First-principles data

## GaAgSiSe₄ (space group I4̄)
r²SCAN results
E_hull (compound itself excluded from the hull): 2 meV atom⁻¹

## Rb₂UTiO₆ (rubidium uranium titanium oxide) (space group P4mm)
r²SCAN results
E_hull (compound itself excluded from the hull): 62 meV atom⁻¹